{"compound": "α-cristobalite SiO₂(101) with 4.9 Q3 silanols (single Si-OH) per nm²", "system": "reaction O-SiMe2(NMe2)* → O-SiHMe2* + MeN=CH2 (β-hydride elimination; following O-H* + SiMe2(NMe2)2 → O-SiMe2(NMe2)* + HNMe2; the grafted Si is bonded to one O of the surface), surface supercell of 1.63 nm²", "method": "r²SCAN+rVV10", "remark": "not checked against measurements", "reaction energy ΔE_r to the isolated products [eV]": 2.42, "ΔE_r to the adsorbed product state, prior to desorption [eV]": 2.18, "energy needed to release the adsorbed product into the gas phase [eV]": 0.24}
{"compound": "CHCHCHCHCC* + O* → CCHCHCHCC* + OH* step on the (111) surface of Cu", "method": "rev-vdW-DF2", "remark": "not checked against measurements", "reaction energy at infinite separation of the adsorbed species [eV]": -0.41}
{"compound": "reaction W(Cp)* + O* → W* + cyclo[CH(O)CHCHCHCH]* on W(110)", "method": "optB88-vdW//rev-vdW-DF2", "remark": "this method puts whole depositions too far uphill", "reaction energy at infinite separation of the adsorbed species [eV]": 1.61}
{"compound": "MoOCl₄* dissociation to MoOCl₃* + Cl* on O/Mo(110) with 5.3 O atoms/nm²", "system": "A = 1.12 nm²", "method": "RPBE//rev-vdW-DF2", "remark": "this method puts whole depositions too far uphill; the layer rearranges into a higher form than its reference, and a lower one may exist; an adsorbed state may be short-lived; it may split as it lands", "reaction energy at infinite separation of the adsorbed species [eV]": -0.77}
{"compound": "hydrogenated a-SiC containing 42 atom % H (Si₄₀C₄₄H₆₀ supercell)", "system": "reaction Si-CH3 + HCl → Si-Cl + CH4 of one molecule with one Si-CH3 bond, mean of representative bonds, n = 3", "method": "r²SCAN+rVV10", "remark": "this method missed its lab check on reaction energies; the glass is a bond-switching model", "energy of reaction (referenced to the free gas and pristine glass, with the byproduct desorbed to the gas phase, negative when favorable) [eV]": -1.29}
{"compound": "the reaction RuHCl(CO)3* → RuCl(CO)3* + H* on Ru(0001)", "method": "rev-vdW-DF2", "remark": "this method puts whole depositions too far uphill; a ligand is bound by another atom than usual", "reaction energy at infinite separation of the adsorbed species [eV]": -0.58}
{"compound": "CCHCH₂CCCH₂CH₂CHO* + O* → CCHCH₂CCCH₂CH₂CO* + OH* step on the (211) surface of Ir", "method": "RPBE//rev-vdW-DF2", "remark": "not checked against measurements", "reaction energy at infinite separation of the adsorbed species [eV]": -0.53}
{"compound": "dissociation step *SiCl(CH₃)₂ → *SiClCH₃ + *CH₃ on the (0001) facet of Co", "method": "rev-vdW-DF2", "remark": "not checked against measurements", "reaction energy at infinite separation of the adsorbed species [eV]": -0.06}
{"compound": "TiCl₃* dissociation to TiCl₂* + Cl* over Si-terminated TiSi(210) (lattice constants b < c < a)", "method": "RPBE//rev-vdW-DF2", "remark": "this method puts whole depositions too far uphill", "reaction energy at infinite separation of the adsorbed species [eV]": 0.28}
{"compound": "amorphous WO3 with 4.1 OH per nm² (a model of tungsten's native oxide)", "system": "reaction C4H9S* + H2O → BuSH + OH* at a full inhibitor layer of butanethiol (bound by BuSH + OH* → C4H9S* + H2O; 4.1 per nm²), 1.46 nm² cell", "method": "r²SCAN+rVV10", "remark": "this method missed its lab check on layers' densities and losses; one patch of a glass that a learned potential made", "energy of the adsorbed products relative to the separated reactants [eV]": -0.64, "ΔE_r for non-interacting reactants going to non-interacting products [eV]": -0.08, "energy cost of desorbing the volatile by-product [eV]": 0.55}
{"compound": "the reaction Ti(CH3)2* → Ti(CH3)* + CH3* on Al-terminated Al3Ti(110)", "method": "RPBE//rev-vdW-DF2", "remark": "this method puts whole depositions too far uphill", "reaction energy at infinite separation of the adsorbed species [eV]": 0.51}
{"compound": "Langmuir–Hinshelwood step RhCl(CO)₂* + BH₂* → Rh(CO)₂* + BH₂Cl* on Rh(211)", "method": "rev-vdW-DF2", "remark": "this method puts whole depositions too far uphill", "reaction energy at infinite separation of the adsorbed species [eV]": 0.17}
{"compound": "the reaction AlClF2* → AlF2* + Cl* on Al-terminated RuAl(100)", "method": "RPBE//rev-vdW-DF2", "remark": "this method puts whole depositions too far uphill", "reaction energy at infinite separation of the adsorbed species [eV]": 0.56}
{"compound": "Si(111) with one H bonded to every outermost Si atom", "system": "etch step F2(g) → F (on a further H) + F (on a further Si), with the surface's Si-H parted, which frees HF (the first reaction of F2 near the Si-Si back bond of (*Si)SiF3), cell area 1.15 nm²", "method": "r²SCAN+rVV10", "remark": "not checked against measurements", "reaction energy referenced to the separated reactants [eV]": -6.93}
{"compound": "amorphous SiN:H network in which H makes up 20% of the atoms (Si₄₄N₆₂H₂₆ cell)", "system": "reaction Si-H + HF → Si-F + H2 of one molecule with one Si-H bond, one site selected for low final-state energy, d(Si–H) = 1.49 Å, attacked Si with 1 H and 3 N neighbors, leaving H with 1 Si", "method": "r²SCAN on r²SCAN+rVV10 geometries", "remark": "the same calculation in r2SCAN+rVV10 missed its lab check on reaction energies; the glass is a bond-switching model", "energy of reaction (referenced to the free gas and pristine glass, with the byproduct desorbed to the gas phase, negative when favorable) [eV]": -1.64}
{"compound": "the reaction Si2H6* + Cl* → SiH3SiH2* + HCl* on Si-terminated PtSi(011) (axes b < a < c)", "method": "optB88-vdW//rev-vdW-DF2", "remark": "not checked against measurements", "reaction energy at infinite separation of the adsorbed species [eV]": 0.60}